DFT results

formula  symmetry  system  method  result
Zr<sub>6</sub>CBi  R-3  constrained to the Zr<sub>6</sub>CSb lattice  r2SCAN meta-GGA  average nearest-neighbor distance 2.370 Å; mean Bi-site bond distance (CN = 12) 3.215 Å
AlB2-type ZrB2  P6/mmm  +2% uniaxial strain along [0001], other dimensions held  r2SCAN meta-GGA  average nearest-neighbor distance 2.077 Å; shortest bond length from Zr to its first coordination sphere 2.574 Å; maximum first-shell bond length around zirconium 2.574 Å
HfTiS<sub>3</sub>Se  Cm  [001]–[010] shear strain: +5.4%  HSE06+D3  average nearest-neighbor distance 2.447 Å; shortest bond length from Ti to its first coordination sphere 2.415 Å; maximum first-shell bond length around titanium 2.628 Å
LaTa2Sn2  I4/mmm  on the lattice of LaTa2Ge2  r2SCAN meta-GGA  average nearest-neighbor distance 2.758 Å; mean Sn-site bond distance (CN = 5) 2.684 Å